Simulation summary

[r2SCAN+rVV10] tetragonal LaOF(101) on top of 1L-MoTe2 (remark: an idealized interface; this method failed its lab check): frozen-ion A/C of the interface = 7.7 m²/F, interface contribution to EOT (frozen ions) = 2.6 Å
[r2SCAN+rVV10] tetragonal ZrO2(001) on top of hexagonal Ru(10-11) (remark: an idealized interface; this method failed its lab check): frozen-ion A/C of the interface = -0.7 m²/F, interface contribution to EOT (frozen ions) = -0.2 Å